DFT results

Crystal	Space group	Functional	Remark	Formation energy from the elements [eV atom⁻¹]
Ru4CaBa3O12	Amm2	MS-PBEl	doubtful: it includes the strain energy of another functional's geometry	-1.7
CdSn5Te3Se3	P1	DFT-PBEsol	-	-0.3